DFT results

We ran r2SCAN on CaBi2HfO6 (space group R3) (remark: signs depend on the cell's orientation) and found that its electrons' part of the Pockels coefficient (r33) is -0.87 pm/V, its electrons' part of the Pockels coefficient (r13) is -1.07 pm/V, its electrons' part of the Pockels coefficient (r51) is -1.13 pm/V, its electrons' part of the Pockels coefficient (r22) is -0.42 pm/V, its electrons' part of the Pockels coefficient (r41) is 0.00 pm/V and its electrons' part of the Pockels coefficient (r11) is -0.32 pm/V. We ran r2SCAN on Mg2ScNbO6 (space group R3, No. 146) (remark: signs depend on the cell's orientation) and found that its electrons' part of the Pockels coefficient (r33) is 2.38 pm/V, its electrons' part of the Pockels coefficient (r51) is 0.05 pm/V, its electrons' part of the Pockels coefficient (r22) is -0.55 pm/V, its electrons' part of the Pockels coefficient (r13) is 0.05 pm/V, its electrons' part of the Pockels coefficient (r11) is 0.19 pm/V and its electrons' part of the Pockels coefficient (r41) is 0.00 pm/V. When Tl3TaS4 (space group I-43m, No. 217) is calculated with r2SCAN and r2SCAN+rVV10 (remark: signs depend on the cell's orientation), the electrons' part of the Pockels coefficient (r41) is -0.81 pm/V. When AgMg2AlSe4 (space group I-42m) is calculated with r2SCAN and r2SCAN+rVV10 (remark: signs depend on the cell's orientation), the electrons' part of the Pockels coefficient (r63) is 0.75 pm/V and the electrons' part of the Pockels coefficient (r41) is 0.79 pm/V. We ran r2SCAN on lanthanum polyphosphate (space group C2221, No. 20) (remark: signs depend on the cell's orientation) and found that its electrons' part of the Pockels coefficient (r63) is 0.24 pm/V, its electrons' part of the Pockels coefficient (r41) is 0.26 pm/V and its electrons' part of the Pockels coefficient (r52) is 0.26 pm/V. When Aurivillius-phase SrBi2Ta2O9 (space group Cmc21) is calculated with r2SCAN (remark: signs depend on the cell's orientation), the electrons' part of the Pockels coefficient (r33) is 0.65 pm/V, the electrons' part of the Pockels coefficient (r23) is 0.39 pm/V, the electrons' part of the Pockels coefficient (r42) is 0.39 pm/V, the electrons' part of the Pockels coefficient (r13) is -0.06 pm/V and the electrons' part of the Pockels coefficient (r51) is -0.06 pm/V. When In2AlP3 (space group I-4m2, No. 119) is calculated with r2SCAN (remark: signs depend on the cell's orientation), the electrons' part of the Pockels coefficient (r51) is -2.19 pm/V and the electrons' part of the Pockels coefficient (r13) is -2.20 pm/V. We ran r2SCAN and r2SCAN+rVV10 on BaSrZnAs2 (space group Cmc21, No. 36) (remark: signs depend on the cell's orientation) and found that its electrons' part of the Pockels coefficient (r33) is -0.95 pm/V, its electrons' part of the Pockels coefficient (r13) is -0.31 pm/V, its electrons' part of the Pockels coefficient (r51) is -0.31 pm/V, its electrons' part of the Pockels coefficient (r42) is 0.59 pm/V and its electrons' part of the Pockels coefficient (r23) is 0.60 pm/V.